Computed values

RbCu₂IBr₂ (space group #63)
functional: r²SCAN+rVV10
calculated density: 4.79 g/cc
formation energy ΔE_cp relative to the most competing phases: 16 meV/atom
E_coh per atom: 3.08 eV/atom

Mn₂Rh₃Ge (space group #164)
functional: r²SCAN+rVV10
calculated density: 9.96 g/cc
formation energy ΔE_cp relative to the most competing phases: -18 meV/atom
E_coh per atom: 5.32 eV/atom
density of states at the Fermi energy: 0.26 per eV per atom

MgAu₂Sn₃Bi₃ (space group #160)
functional: DFT (r2SCAN)
calculated density: 8.87 g/cc
E_coh per atom: 2.88 eV/atom
density of states at the Fermi energy: 0.269 per eV per atom

TiV₂B₂ (space group #65)
functional: DFT (r2SCAN)
calculated density: 5.49 g/cc
formation energy ΔE_cp relative to the most competing phases: 44 meV/atom
E_coh per atom: 6.01 eV/atom
density of states at the Fermi energy: 0.54 per eV per atom

BaCaIrH₅ (space group #129)
functional: DFT (r2SCAN)
calculated density: 5.53 g/cc
formation energy ΔE_cp relative to the most competing phases: 29 meV/atom
E_coh per atom: 3.53 eV/atom

CuAu₃S₂ (space group #15)
functional: DFT (r2SCAN)
calculated density: 8.62 g/cc
formation energy ΔE_cp relative to the most competing phases: 27 meV/atom
E_coh per atom: 3.47 eV/atom

La₂Ir₂In (space group #65)
functional: DFT (r2SCAN)
calculated density: 10.37 g/cc
E_coh per atom: 5.62 eV/atom
density of states at the Fermi energy: 0.78 per eV per atom

MnRuPd₆ (space group #225)
functional: DFT (r2SCAN)
calculated density: 11.06 g/cc
formation energy ΔE_cp relative to the most competing phases: 75 meV/atom
E_coh per atom: 4.39 eV/atom
density of states at the Fermi energy: 0.59 per eV per atom

Ba₃BeS₄ (space group #217)
functional: DFT (PBE)
calculated density: 4.35 g/cc
formation energy ΔE_cp relative to the most competing phases: 236 meV/atom
E_coh per atom: 4.33 eV/atom

NaTcO₄ (sodium pertechnetate) (space group #121)
functional: DFT (r2SCAN)
calculated density: 3.46 g/cc
formation energy ΔE_cp relative to the most competing phases: 40 meV/atom
E_coh per atom: 4.85 eV/atom

Li₄MgAs₂ (space group #160)
functional: DFT (r2SCAN)
calculated density: 2.90 g/cc
formation energy ΔE_cp relative to the most competing phases: 18 meV/atom
E_coh per atom: 2.80 eV/atom

UPt₂Ge₂ (space group #129)
functional: DFT (PBEsol)
calculated density: 14.21 g/cc
density of states at the Fermi energy: 2.19 per eV per atom

PbThBr₆ (space group #148)
functional: r²SCAN+rVV10
calculated density: 5.35 g/cc
formation energy ΔE_cp relative to the most competing phases: 52 meV/atom
E_coh per atom: 3.87 eV/atom

YB₃O₆ (yttrium metaborate) (space group #146)
functional: DFT (r2SCAN)
calculated density: 4.46 g/cc
formation energy ΔE_cp relative to the most competing phases: 66 meV/atom
E_coh per atom: 6.87 eV/atom

Ti₂MnFeCo₄ (space group #160)
functional: DFT (r2SCAN)
calculated density: 7.37 g/cc
formation energy ΔE_cp relative to the most competing phases: 107 meV/atom
E_coh per atom: 4.77 eV/atom
density of states at the Fermi energy: 0.47 per eV per atom

SO₂ (sulfur dioxide) (space group #41)
functional: r²SCAN+D4
calculated density: 2.03 g/cc
formation energy ΔE_cp relative to the most competing phases: -36 meV/atom
lab value: SO2 (phase not stated): density = 1.928 g/cm³ (82 K)

cubic boron nitride
functional: DFT (r2SCAN)
calculated density: 3.50 g/cc
formation energy ΔE_cp relative to the most competing phases: 59 meV/atom
E_coh per atom: 6.81 eV/atom
lab value: density = 3.48 g/cm³ (cubic, zincblende, theoretical density), cohesive energy = 6.5 eV per atom (cubic, corrected for zero-point energy)

bulk Janus 3R-molybdenum sulfide selenide
functional: r²SCAN+D4
calculated density: 5.93 g/cc
formation energy ΔE_cp relative to the most competing phases: 3 meV/atom

ScCrSi (space group #129)
functional: DFT (r2SCAN)
calculated density: 4.06 g/cc
E_coh per atom: 4.65 eV/atom
density of states at the Fermi energy: 0.308 per eV per atom

CsKLi₂Br₄ (space group #82)
functional: DFT (r2SCAN)
calculated density: 3.19 g/cc
formation energy ΔE_cp relative to the most competing phases: 44 meV/atom
E_coh per atom: 3.09 eV/atom

fergusonite LuNbO4 (space group C2/c)
functional: DFT (r2SCAN)
calculated density: 7.70 g/cc
formation energy ΔE_cp relative to the most competing phases: -106 meV/atom
E_coh per atom: 7.08 eV/atom

Tb₂RuGe₂ (space group #12)
functional: DFT (PBE)
calculated density: 8.91 g/cc
formation energy ΔE_cp relative to the most competing phases: -5 meV/atom
density of states at the Fermi energy: 0.64 per eV per atom

RbAuBr₂ (space group #166)
functional: r²SCAN+rVV10
calculated density: 5.73 g/cc
E_coh per atom: 2.92 eV/atom

SrNiTeO₆ (space group #149)
functional: r²SCAN+U
calculated density: 5.17 g/cc
formation energy ΔE_cp relative to the most competing phases: 2 meV/atom

Sc(OH)₂Br (space group #12)
functional: DFT (r2SCAN)
calculated density: 2.93 g/cc
formation energy ΔE_cp relative to the most competing phases: 20 meV/atom
E_coh per atom: 4.67 eV/atom

CaH(NH₂) (space group #109)
functional: DFT (r2SCAN)
calculated density: 1.54 g/cc
E_coh per atom: 3.41 eV/atom

Rh4CuAl3 (space group I4/mmm)
functional: DFT (r2SCAN)
calculated density: 8.84 g/cc
E_coh per atom: 5.47 eV/atom
density of states at the Fermi energy: 0.34 per eV per atom

Cs3YF6 (space group Pm-3n)
functional: DFT (r2SCAN)
calculated density: 3.50 g/cc
formation energy ΔE_cp relative to the most competing phases: 63 meV/atom
E_coh per atom: 4.65 eV/atom

ZrNb₃ (space group #225)
functional: DFT (r2SCAN)
calculated density: 8.07 g/cc
formation energy ΔE_cp relative to the most competing phases: 94 meV/atom
E_coh per atom: 6.15 eV/atom
density of states at the Fermi energy: 1.74 per eV per atom

CrV₃O₆ (space group #206)
functional: DFT (r2SCAN)
calculated density: 4.90 g/cc
formation energy ΔE_cp relative to the most competing phases: 21 meV/atom
E_coh per atom: 6.03 eV/atom

full-Heusler Fe₂TiGe (space group #225)
functional: DFT (r2SCAN)
calculated density: 8.18 g/cc
E_coh per atom: 4.76 eV/atom

Tl2CrO4 (space group P-3m1)
functional: DFT (PBE)
calculated density: 6.36 g/cc
formation energy ΔE_cp relative to the most competing phases: 12 meV/atom
E_coh per atom: 4.42 eV/atom
lab value: Tl2CrO4 (Pnma): density = 6.94 g/cm³